Formula	Space group	Functional	Calculated band gap [eV]
monoclinic HgCu2SiSe3S	Cm	HSE06	1.15